Compound	Case	Theory	Remark	Result
N replacing O near the interface of an amorphous Al₂O₃ layer on amorphous InGaZnO₄	2.7 Å from interface 1 on the amorphous Al₂O₃ side	HSE06	one site in one model; includes a wider rearrangement of the stack; an unsure charge correction; its depth differs with its charge; this method missed its lab check	E(+5/+4) − EV, with EV of amorphous InGaZnO₄ 1.60 eV; E(+4/-1) − EV, with EV of amorphous InGaZnO₄ 1.92 eV
V_O near the a-SiO₂/a-InGaZnO₄ interface, model 2	3.2 Å from interface 1 on the amorphous InGaZnO₄ side	TASK	one site in one model; one charge is only metastable; the defect moves or rebonds away from this site; an unsure charge correction; a lower structure may be missing; the same calculation in HSE06 missed its lab check	E(+2/+1) − EV, with EV of amorphous InGaZnO₄ 3.73 eV
Cu replacing Ga near the interface of an amorphous HfO₂ layer on amorphous InGaZnO₄	3.1 Å from interface 1 on the amorphous InGaZnO₄ side	HISS	one site in one model	E(0/-1) − EV, with EV of amorphous InGaZnO₄ 1.41 eV